DFT results

Compound  Space group  System  Method  Remark  Result  observed
sodium iridium oxide Na2IrO4  C2/m  (001) slab, slab thickness = 5.2 Å  vdW-DF-cx  -  work function 4.18 eV  -
Hf2 In2 Ir2 Pd1 Ti1 Zn1  Amm2  -  DFT-PBEsol  -  theoretical band gap 0.00 eV  -
Ba4 Ge1 Si1  R-3m  -  hybrid DFT (HSE06)  -  theoretical band gap 0.37 eV  -
9R-barium metagermanate  R-3m  -  mBJ  -  hole mass (harmonic mean over directions) 2.268 m_e  -
TiNbW2Al12 intermetallic  Pmmm  -  HSE03  -  density of states within about 0.4 eV of the Fermi level 0.284 states/eV per atom  -
Hg4 Se3 Te3 Zn2  Pm  Sb-for-Te substitution (Sb_Te) (next to 4 Hg), substitution level 1/6  DFT-PBEsol  doubtful: the moment doesn't fit the electron count, so bands are partly filled on this k-mesh  net spin moment of the cell 0.588 μB; largest spin moment on one atom 0.113 μB  -
Zr8Bi intermetallic  I4/mmm  (001) slab, slab thickness = 8.4 Å  hybrid DFT (HSE06)  -  work function 3.51 eV  -
Ce1 Cu1 O1 S1  P4/nmm  -  SOGGA  -  largest spin moment on one atom 0.849 μB  -
V3SnSe8  P-3m1  -  MACE-MPA-0 (machine-learned potential)  doubtful: it includes the strain energy of another functional's geometry  energy of mixing from SnSe2 and VSe2 in the P-3m1 structure 80.53 meV/atom  -
tetragonal magnesium difluoride  -  O-for-F substitution (O_F), doped with 12.5% oxygen  PBEsol+SOC  -  net spin moment of the cell 1 μB; largest spin moment on one atom 0.721 μB; largest orbital moment on one atom, in size 0.008 μB  -
ZrTiO4  Pmma  -  DFT (r2SCAN)  -  formation energy -3.44 eV per atom  ZrTiO4 (Pbcn): formation enthalpy = -2024.1 kJ/mol (298 K)
SnSiGe2  P3m1  neutral Ge-on-Si antisite (next to 1 Ge and 3 Si), 32-atom cell  DFT (r2SCAN)  -  mean outward shift of the defect site's first shell of neighbours 0.040 Å; largest shift of a host atom 0.041 Å  -
hafnium tungsten ruthenium carbide HfWRuC  P-6m2  neutral H interstitial (H_i), vs. pure elements, 32 atoms/cell  PET-MAD-S 1.6 (machine-learned potential)  -  formation energy -0.35 eV  -
Nb2W5 intermetallic  R-3m  (0001) slab, slab thickness = 6.4 Å  MGGAC  -  work function 4.33 eV  -
AuAl intermetallic  Pnma  (100) slab, slab thickness = 6.2 Å  hybrid DFT (HSE06)  -  theoretical band gap 0.00 eV  bulk AuAl (monoclinic B31, P21/m): band gap = 0 eV (metallic, no gap)
B20 nickel monosilicide  -  Au-for-Si substitution (Au_Si), substitution level 1/16  DFT (r2SCAN)  -  substitution energy -0.24 eV  -
Ti4CSb2  -  (001) film, about 14 Å thick (on the ordered crystal's own axes)  optB88-vdW  -  work function 3.80 eV  -
magnesium vanadium oxide Mg5VO6  C2/m  (010) slab, slab thickness = 9.0 Å  DFT (r2SCAN)  -  work function 3.26 eV  -
Cl1 H2 O2 Yb1  P21/m  (010) slab, slab thickness = 7.0 Å  DFT (r2SCAN)  doubtful: the average over energy may be far from the value at the Fermi level itself, and can even change the other way  density of states within about 0.2 eV of the Fermi level 1.953 states/eV per atom  -
As5 Ca8 P1  I-4  Ge-for-As substitution (Ge_As) (site 1 of 2), substitution level 1/10  DFT-PBEsol  -  substitution energy 1.40 eV  -
Cs2OsCl6  Fm-3m  neutral Cl vacancy, 36-atom cell, from the pure elements  DFT-PBEsol  -  formation energy 2.38 eV  -
hafnium titanium vanadium silicide HfTiV8Si6  C2  neutral Si vacancy (Vac_Si) (10-fold site), vs. pure elements, 32 atoms/cell  DFT-PBEsol  -  formation energy 3.44 eV  -
yttrium cadmium germanide Y2CdGe2  P4/mbm  Au-for-Cd substitution (Au_Cd), substitution level 1/6  SOGGA  -  density of states within about 0.4 eV of the Fermi level 0.344 states/eV per atom  -
lanthanum molybdenum oxide La2MoO6  I41/acd  vanadium-for-Mo substitution, substitution level 1/4  DFT (r2SCAN)  -  net spin moment of the cell 1 μB; largest spin moment on one atom 0.095 μB  -
scandium zinc oxide Sc2Zn2O5  P-3m1  -  DFT (r2SCAN)  -  mean electron effective mass 0.48 electron masses  -
TiPd2Zn  I4/mmm  -  DFT-PBEsol  -  shear modulus (Hill average) 64.83 GPa; Young's modulus (Hill average) 173.6 GPa; elastic constant C11 216.9 GPa; elastic constant C12 169.3 GPa; elastic constant C13 145.8 GPa; elastic constant C33 257.9 GPa  -
Rb2 S1 Sb2 Se3  P1  Cs-for-Rb substitution (Cs_Rb) (next to 1 S and 5 Se), substitution level 1/8  MN12-SX  -  theoretical widest gap near the Fermi level 1.893 eV; theoretical gap between filled and empty levels 1.893 eV  -
CoNi4Cu3 intermetallic  P3m1  (11-20) slab, slab thickness = 4.9 Å  hybrid DFT (HSE06)  -  work function 4.24 eV  -
Y3AgIn5 intermetallic  P31m  neutral In vacancy (V_In) (9-fold site), 27-site supercell  DFT (r2SCAN)  -  mean outward shift of the defect site's first shell of neighbours -0.099 Å; largest shift of a host atom 0.193 Å  -
barium strontium calcium oxide Ba3SrCa2O6  P-62m  -  DFT-PBEsol  -  hole mass (harmonic mean over directions) 0.899 m_e; energy of mixing from BaSrO2 and BaCaO2 in the P-6m2 structure 2.974 meV/atom  -
RhPd8 intermetallic  I4/mmm  (110) slab, slab thickness = 11.6 Å  DFT-PBEsol  -  theoretical band gap 0.00 eV  -
Pd2 Sb1 Te3  P-3  Sn-for-Sb substitution (Sn_Sb), substitution level 1/6  hybrid DFT (HSE06)  -  density of states within about 0.4 eV of the Fermi level 0.371 states/eV per atom  -